DFT (PBEsol) run on Be3Zn3S5Se (No. 156), +2% biaxial strain in the (0001) plane, other dimensions held finished: minimum optical phonon frequency ω_min at the Γ point (imaginary modes negative) = 46.53 cm^-1, one-third of the trace of the high-frequency dielectric tensor = 5.854, long-wavelength refractive index n_∞ averaged over polarisation directions = 2.419, n_e − n_o = 0.013
hybrid DFT (HSE06) run on Ti3Co (No. 71), +1.5% shear strain between [100] and [001] finished: minimum optical phonon frequency ω_min at the Γ point (imaginary modes negative) = 157.5 cm^-1
DFT (PBEsol) run on LaAuAl (P-62m) (remark: without LO-TO splitting) finished: highest-frequency Γ mode without LO–TO splitting = 262 cm^-1
DFT (r2SCAN) run on BaSnSb2O8 (No. 164) finished: ρ = 4.891 g/cm^3, average nearest-neighbour interatomic distance = 1.956 Å, lattice constant a = 5.769 Å, c = 7.391 Å, average Sn-site bond length (6 nearest neighbors) = 2.029 Å
DFT (LDA) run on Pb3CdSTe3 (No. 160) (remark: without LO-TO splitting) finished: highest-frequency Γ mode without LO–TO splitting = 190 cm^-1
DFT (r2SCAN) run on post-perovskite calcium stannate finished: ρ = 5.602 g/cm^3, average nearest-neighbour interatomic distance = 2.130 Å, lattice constant a = 3.131 Å, cell length b = 10.38 Å, c = 7.547 Å, average bond length from Sn to its 6 closest atoms = 2.091 Å; vs experiment: CaSnO3 (perovskite type, Pnma): density 5.572 g/cm³ (X-ray cell volume)
MACE-MPA-0 (machine-learned potential) run on Nb2Fe (No. 140) finished: Hill shear modulus = 55.49 GPa, Hill-averaged Young's modulus = 151.5 GPa, elastic stiffness c11 = 268.4 GPa, elastic stiffness c12 = 155.9 GPa, elastic stiffness c13 = 142.9 GPa, elastic stiffness c33 = 271.5 GPa
DFT (LDA) run on InGa2As3 (P63mc) finished: formation enthalpy = -0.2 eV atom⁻¹
hybrid DFT (HSE06) run on Pt7Ni2 (No. 162) finished: net magnetic moment μ = 0.5 μB per atom
N12 run on BaSrAg2P2 (No. 164), -3.6% biaxial strain in the (0001) plane, other dimensions held (remark: without LO-TO splitting) finished: highest-frequency Γ mode without LO–TO splitting = 303 cm^-1
DFT (PBEsol) run on GaPTe2Se2 (No. 1) (remark: without LO-TO splitting) finished: highest-frequency Γ mode without LO–TO splitting = 380 cm^-1
DFT (PBEsol) run on Cs2CaCl2I2 (No. 139), -1.5% uniaxial strain along [100] (remark: without LO-TO splitting) finished: highest-frequency Γ mode without LO–TO splitting = 273 cm^-1
DFT (PBEsol) run on KBrCl2 (No. 166) finished: ρ = 2.806 g/cm^3, average nearest-neighbour interatomic distance = 2.631 Å, lattice constant a = 5.819 Å, c = 11.50 Å, average K-site bond length (8 nearest neighbors) = 3.385 Å
optPBE-vdW run on ordered PtSe1.5Te0.5 (No. 156), at 2 GPa finished: minimum optical phonon frequency ω_min at the Γ point (imaginary modes negative) = 38.59 cm^-1
DFT (PBEsol) run on MgScZnGa (No. 47) finished: formation enthalpy = -0.4 eV atom⁻¹
DFT (PBEsol) run on Mg2AuRh (No. 225) finished: formation enthalpy = -0.5 eV atom⁻¹
r²SCAN+D4 run on Rb2TeSOF4 (No. 8) (remark: doubtful: it includes the strain energy of another functional's geometry) finished: formation enthalpy = -2.0 eV atom⁻¹
DFT (r2SCAN) run on CsRbCa2As2 (P4mm) finished: cell volume per atom = 36 A^3/atom
DFT (LDA) run on NbVNi2 (Imma) (remark: doubtful: it includes the strain energy of another functional's geometry) finished: mixing enthalpy with respect to P4/nmm NbNi and P4/nmm VNi = 36.98 meV atom⁻¹
hybrid DFT (HSE06) run on Cd4Hg2STe5 (P3m1) finished: calculated band gap = 0.4 eV
DFT (PBEsol) run on La6Al3ZnCd2 (No. 65) finished: cell volume per atom = 27 A^3/atom
DFT (PBEsol) run on Ca3MgCdAl (No. 139) finished: cell volume per atom = 27 A^3/atom
TASK run on K2GaInO4 (No. 10) finished: electron band mass = 0.41 m0
DFT (r2SCAN) run on RbPtO6I (No. 149), -1.6% biaxial strain in the (11-20) plane finished: lattice constant a = 5.141 Å, c = 6.306 Å, ρ = 5.717 g/cm^3, average nearest-neighbour interatomic distance = 2.021 Å, shortest bond length from Rb to its first coordination sphere = 2.823 Å, distance from rubidium to the furthest atom in its first coordination sphere = 2.831 Å